| crystal | symmetry | system | theory | result |
|---|---|---|---|---|
| Br1 Fe1 O3 Sr2 | No. 129 | - | HSE06 hybrid DFT | calculated layer band gap 3.89 eV |
| beta-HgS | No. 216 | praseodymium substituting for mercury (PrHg), at the allowed chemical potentials that minimize its formation energy | r²SCAN+rVV10 with HSE06 band edges | formation energy with Fermi level in mid gap 0.61 eV |